{"compound": "bare amorphous InGaZnO4", "system": "etch step *InF + HF(g) → *InF-F + H (on 1 O) (HF splitting its H-F bond; once the site has reacted with 1 HF), at a site with one In that starts bonded to O at 1.98, O at 2.07, O at 2.15, O at 2.56 and F at 2.09 Å, 1.16 nm² cell", "method": "HSE06-D3(BJ)//r2SCAN+rVV10", "remark": "one patch of a glass that a learned potential made", "calculated pre-reaction bandgap of the thin slab with surface states [eV]": 2.91, "HOMO level of the slab before the etch step (E_vac = 0) [eV]": -7.64, "lowest unoccupied level of the slab relative to the vacuum level before reaction [eV]": -4.73, "calculated thin-slab energy gap with the products still on the surface, taking surface states into account [eV]": 3.03}
{"compound": "α-cristobalite SiO₂ cut along the (101) plane and hydroxylated to 4.9 Q³ Si–OH groups per nm²", "system": "etch step (*NH)2(*O)SiF + HF(g) → (*NH)2SiF2 + *OH (HF breaking the Si-O back bond; NH in place of two of the site's O neighbours), 1.63 nm² slab model", "method": "HSE06-D3(BJ)//r2SCAN+rVV10", "calculated pre-reaction bandgap of the thin slab with surface states [eV]": 6.77, "HOMO level of the slab before the etch step (E_vac = 0) [eV]": -8.09, "lowest unoccupied level of the slab relative to the vacuum level before reaction [eV]": -1.32, "calculated transition-state bandgap of the thin slab with surface states [eV]": 6.62, "calculated thin-slab energy gap with the products still on the surface, taking surface states into account [eV]": 6.76}
{"compound": "Si(100)-(2×1):F with one F per dimer atom", "system": "etch step F2(g) → F (on a further Si and a further Si) + F (on a further Si), with the surface's Si-Si parted (the first reaction of F2 near the Si-O back bond of (*O)2(*SiF)SiF; O inserted in two of its back bonds), 1.18 nm² slab model", "method": "HSE06-D3(BJ)//r2SCAN+rVV10", "remark": "its k-points omit Γ, so the gap may be too wide; the saddle may be that of another motion", "calculated transition-state bandgap of the thin slab with surface states [eV]": 2.03}
{"compound": "(0001) face of 4H-SiC terminated by hydrogen", "system": "neutral N atom on Si's site, lateral cell size 0.98 nm²", "method": "HSE06-D3(BJ)//r2SCAN+rVV10", "remark": "includes a rearrangement of the surface; its k-points omit Γ, so the gap may be too wide; the dopant has lost some of that site's bonds", "calculated gap of the thin slab with its surface states (with N in the top atomic layer) [eV]": 2.02, "highest occupied level of the slab (with N in the top atomic layer, relative to vacuum) [eV]": -5.31, "lowest unoccupied level of the slab (with N in the top atomic layer, relative to vacuum) [eV]": -3.30, "calculated gap of the thin slab with its surface states (with N in the third atomic layer) [eV]": 1.72, "highest occupied level of the slab (with N in the third atomic layer, relative to vacuum) [eV]": -5.38, "lowest unoccupied level of the slab (with N in the third atomic layer, relative to vacuum) [eV]": -3.66}
{"compound": "amorphous Si₃N₄ with NH₂ and NH surface densities of 4.3 and 4.3 nm⁻²", "system": "etch step (*N)2SiF2 + HF(g) → (*N)SiF3 + *NH (HF breaking the Si-N back bond, with a neighbouring group of the surface as the proton's relay; once the site has reacted with 1 HF), at the silicon atom that originally has 1.59 and 1.60 Å Si-F bonds and 1.72 and 1.73 Å Si-N bonds, losing the 1.73 Å bond, 1.16 nm² per cell", "method": "HSE06-D3(BJ)//r2SCAN+rVV10", "remark": "its edge-sharing tetrahedra may be unusually reactive; one patch of a glass that a learned potential made; one site of one small amorphous model; the surface is metastable, as it has a lower form", "calculated thin-slab energy gap with the products still on the surface, taking surface states into account [eV]": 4.54}
{"compound": "adsorbate-free AlN(112̄0)", "system": "neutral C atom on N's site, lateral cell size 1.07 nm²", "method": "HSE06-D3(BJ)//r2SCAN+rVV10", "remark": "its k-points omit Γ, so the gap may be too wide", "calculated gap of the thin slab with its surface states (with C in the fifth atomic layer) [eV]": 1.74, "highest occupied level of the slab (with C in the fifth atomic layer, relative to vacuum) [eV]": -6.31, "lowest unoccupied level of the slab (with C in the fifth atomic layer, relative to vacuum) [eV]": -4.57}
{"compound": "Ge(100)-(2×1), with one Br on each dimer atom", "system": "etch step (*Ge)2GeBr2 + HF(g) → (*Ge)GeBr2F + *GeH (HF breaking the Ge-Ge back bond; once the site has reacted with 1 Br2), 1.28 nm² cell", "method": "r2SCAN+rVV10", "remark": "includes the strain of a crowded layer; its k-points omit Γ, so the gap may be too wide; other bonds change too; the saddle covers only a later part of the step", "calculated transition-state bandgap of the thin slab with surface states [eV]": 0.90}
{"compound": "clean AlN(101̄0) surface", "system": "etch step *AlBr2 + HBr(g) → *AlBr2-Br + H (on 1 N) (HBr splitting its H-Br bond; once the site has reacted with 2 HBr), 0.93 nm² slab model", "method": "HSE06-D3(BJ)//r2SCAN+rVV10", "remark": "the reference surface relaxed to a lower form; the site starts with other ligands than the equation's", "calculated pre-reaction bandgap of the thin slab with surface states [eV]": 3.98, "HOMO level of the slab before the etch step (E_vac = 0) [eV]": -7.37, "lowest unoccupied level of the slab relative to the vacuum level before reaction [eV]": -3.39}
{"compound": "monolayer h-BN", "system": "reaction HfCl4 → HfCl3* + Cl* (dissociative adsorption), lateral cell size 1.35 nm²", "method": "HSE06-D3(BJ)//r2SCAN+rVV10", "calculated pre-reaction bandgap of the thin slab with surface states included [eV]": 6.08, "E_HOMO (slab, vs. vacuum, before reaction) [eV]": -7.00, "slab LUMO energy relative to vacuum before the reaction step [eV]": -0.92, "calculated E_LUMO − E_HOMO of the thin slab with the products on the surface (surface states counted) [eV]": 3.24}
{"compound": "SiC (4H polytype, (0001̄) surface, each top C singly H-terminated)", "system": "etch step (*Si)3CH + H2O(g) → (*Si)3C(OH) + H2(g) (H2O replacing H), 0.98 nm² slab model", "method": "HSE06-D3(BJ)//r2SCAN+rVV10", "remark": "on the hexagonally stacked one of this polytype's two terraces", "calculated pre-reaction bandgap of the thin slab with surface states [eV]": 3.52, "HOMO level of the slab before the etch step (E_vac = 0) [eV]": -4.45, "lowest unoccupied level of the slab relative to the vacuum level before reaction [eV]": -0.93, "calculated transition-state bandgap of the thin slab with surface states [eV]": 1.87, "calculated band gap E_g of the thin slab after reaction (surface states included, any gas-phase product removed) [eV]": 3.46, "E_HOMO − E_vac of the slab (after the step, any gaseous product desorbed) [eV]": -4.71}
{"compound": "hydroxylated monoclinic ZrO2(001), with 7.5 bridging OH per nm²", "system": "etch step *Zr + *OH + HCl(g) → *Zr-Cl + H2O(g) (HCl turning OH into H2O), 1.07 nm² slab model", "method": "HSE06-D3(BJ)//r2SCAN+rVV10", "calculated pre-reaction bandgap of the thin slab with surface states [eV]": 5.52, "HOMO level of the slab before the etch step (E_vac = 0) [eV]": -7.86, "lowest unoccupied level of the slab relative to the vacuum level before reaction [eV]": -2.35, "calculated band gap E_g of the thin slab after reaction (surface states included, any gas-phase product removed) [eV]": 4.80, "E_HOMO − E_vac of the slab (after the step, any gaseous product desorbed) [eV]": -7.65, "E_LUMO of the reacted slab (E_vac = 0, any gas product removed) [eV]": -2.86}
{"compound": "H-covered InP(001)-2×2", "system": "reaction GaCl(g) → GaCl* (adsorption of a growth species), one H on each dimer, 1.39 nm² cell", "method": "HSE06-D3(BJ)//r2SCAN+rVV10", "remark": "its k-points omit Γ, so the gap may be too wide", "calculated gap of the thin slab with its surface states (before adsorption) [eV]": 1.90, "highest occupied level of the slab (before adsorption, relative to vacuum) [eV]": -5.30, "lowest unoccupied level of the slab (before adsorption, relative to vacuum) [eV]": -3.40, "calculated gap of the thin slab with its surface states (with the molecule adsorbed) [eV]": 1.98, "highest occupied level of the slab (with the molecule adsorbed, relative to vacuum) [eV]": -5.34, "lowest unoccupied level of the slab (with the molecule adsorbed, relative to vacuum) [eV]": -3.36}
{"compound": "adsorbate-free AlN(112̄0)", "system": "neutral Si atom on Al's site, lateral cell size 1.07 nm²", "method": "HSE06-D3(BJ)//r2SCAN+rVV10", "remark": "its k-points omit Γ, so the gap may be too wide; the reference has a trapped carrier, so it depends on that one's depth", "calculated gap of the thin slab with its surface states (with Si in the top atomic layer) [eV]": 2.53, "highest occupied level of the slab (with Si in the top atomic layer, relative to vacuum) [eV]": -4.51, "lowest unoccupied level of the slab (with Si in the top atomic layer, relative to vacuum) [eV]": -1.98, "calculated gap of the thin slab with its surface states (with Si in the second atomic layer) [eV]": 1.34, "highest occupied level of the slab (with Si in the second atomic layer, relative to vacuum) [eV]": -3.52, "lowest unoccupied level of the slab (with Si in the second atomic layer, relative to vacuum) [eV]": -2.18}
{"compound": "Si0.5Ge0.5(100)-(2×1), with one H on each dimer atom", "system": "etch step (*Ge)2SiH2 → the surface without it + SiH2(g) (SiH2 leaving; once the site has reacted with 1 H2), at the Si that starts bonded to H at 1.49, H at 1.49, Ge at 2.38 and Ge at 2.38 Å, whose 2.38 Å bond breaks, 1.22 nm² cell", "method": "HSE06-D3(BJ)//r2SCAN+rVV10", "remark": "its k-points omit Γ, so the gap may be too wide; one random arrangement of the alloy", "calculated pre-reaction bandgap of the thin slab with surface states [eV]": 2.12, "HOMO level of the slab before the etch step (E_vac = 0) [eV]": -5.27, "lowest unoccupied level of the slab relative to the vacuum level before reaction [eV]": -3.15, "calculated band gap E_g of the thin slab after reaction (surface states included, any gas-phase product removed) [eV]": 1.06, "E_HOMO − E_vac of the slab (after the step, any gaseous product desorbed) [eV]": -5.34, "E_LUMO of the reacted slab (E_vac = 0, any gas product removed) [eV]": -4.29}
{"compound": "(0001̄) face of 4H-SiC terminated by hydrogen", "system": "neutral As atom on Si's site, lateral cell size 0.98 nm²", "method": "HSE06-D3(BJ)//r2SCAN+rVV10", "remark": "a state is metallic, and so sensitive to the k-mesh; its electronic state is in doubt; its k-points omit Γ, so the gap may be too wide", "calculated gap of the thin slab with its surface states (with As in the fourth atomic layer) [eV]": 0.00, "calculated gap of the thin slab with its surface states (with As in the sixth atomic layer) [eV]": 0.00}
{"compound": "bare GaN(10-10)", "system": "etch step (*Cl)2(*N)GaCl → the surface without it + GaCl3(g) (GaCl3 leaving; once the site has reacted with 3 Cl2), 0.99 nm² cell", "method": "HSE06-D3(BJ)//r2SCAN+rVV10", "remark": "it's only for a move to another site; the saddle may be that of another motion", "calculated transition-state bandgap of the thin slab with surface states [eV]": 2.49}
{"compound": "H-covered AlN(0001)-2×2 with N adatoms", "system": "neutral In atom on Al's site, 1.00 nm² cell", "method": "HSE06-D3(BJ)//r2SCAN+rVV10", "remark": "its k-points omit Γ, so the gap may be too wide", "calculated gap of the thin slab with its surface states (with In in the third atomic layer) [eV]": 4.86, "highest occupied level of the slab (with In in the third atomic layer, relative to vacuum) [eV]": -6.84, "lowest unoccupied level of the slab (with In in the third atomic layer, relative to vacuum) [eV]": -1.98, "calculated gap of the thin slab with its surface states (with In in the fifth atomic layer) [eV]": 5.04, "highest occupied level of the slab (with In in the fifth atomic layer, relative to vacuum) [eV]": -6.87, "lowest unoccupied level of the slab (with In in the fifth atomic layer, relative to vacuum) [eV]": -1.83}
{"compound": "hydroxylated α-Al2O3(0001), with 5.1 terminal OH and 5.1 bridging OH per nm²", "system": "reaction O-H* + HfCl4 → O-HfCl3* + HCl (first ligand exchange), lateral cell size 1.37 nm²", "method": "r2SCAN+rVV10", "calculated pre-reaction bandgap of the thin slab with surface states included [eV]": 5.72, "calculated transition-state bandgap of the thin slab with surface states included [eV]": 4.34, "calculated band gap of the thin slab after the reaction step (surface states included, any gas-phase product removed) [eV]": 4.77}
{"compound": "H-covered AlN(0001)", "system": "neutral Ga atom on Al's site, H on three top atoms in four, 1.00 nm² cell", "method": "HSE06-D3(BJ)//r2SCAN+rVV10", "remark": "its k-points omit Γ, so the gap may be too wide", "calculated gap of the thin slab with its surface states (with Ga in the top atomic layer (a covered site)) [eV]": 4.88, "highest occupied level of the slab (with Ga in the top atomic layer (a covered site), relative to vacuum) [eV]": -8.57, "lowest unoccupied level of the slab (with Ga in the top atomic layer (a covered site), relative to vacuum) [eV]": -3.69, "calculated gap of the thin slab with its surface states (with Ga in the top atomic layer (a threefold site)) [eV]": 4.47, "highest occupied level of the slab (with Ga in the top atomic layer (a threefold site), relative to vacuum) [eV]": -8.65, "lowest unoccupied level of the slab (with Ga in the top atomic layer (a threefold site), relative to vacuum) [eV]": -4.18}
{"compound": "+1.5% biaxially strained Si(001)-2×1 with H termination", "system": "neutral Sn atom on Si's site, lateral cell size 2.44 nm²", "method": "HSE06-D3(BJ)//r2SCAN+rVV10", "remark": "its k-points omit Γ, so the gap may be too wide", "calculated gap of the thin slab with its surface states (with Sn in the fourth atomic layer (between the dimer rows)) [eV]": 1.69, "highest occupied level of the slab (with Sn in the fourth atomic layer (between the dimer rows), relative to vacuum) [eV]": -5.22, "lowest unoccupied level of the slab (with Sn in the fourth atomic layer (between the dimer rows), relative to vacuum) [eV]": -3.52, "calculated gap of the thin slab with its surface states (with Sn in the fourth atomic layer (under a dimer row)) [eV]": 1.69, "highest occupied level of the slab (with Sn in the fourth atomic layer (under a dimer row), relative to vacuum) [eV]": -5.22, "lowest unoccupied level of the slab (with Sn in the fourth atomic layer (under a dimer row), relative to vacuum) [eV]": -3.53}